According to GGA-PBEsol, ordered Sn0.375Si0.375Ge0.25 in Cm, monoclinic (remark: doubtful: it includes the strain energy of another functional's geometry) has a mixing energy relative to Sn3Ge5 and Sn3Si5 in the Cm structure of 11.91 meV/atom.